* clean Rh(111) surface, surface Rh atom (bonded to 9 Rh, and to 2 C of the adsorbate; 0.2 Å above the adsorbate-free surface's top heavy atom; one of 2 alike) beside intact adsorbed pyrrole, θ = 1.01 nm⁻²: PBEsol ΔSCF on r²SCAN+rVV10 geometries (remark: its lab check passed, but had no case like this) Rh 3d5/2 BE (vs. EF, one-point calibration to experiment) 307.21 eV, binding energy offset of the rhodium 3d5/2 photoemission peak from the substrate's own peak -0.01 eV